Simulation summary

## Ta2NbWRu2 [Cmmm], at 20 GPa
optB86b-vdW results
calculated E_g: 0.0 eV

## CsTlO2 [R-3m, no. 166]
HSE06 hybrid DFT results
calculated E_g: 2.1 eV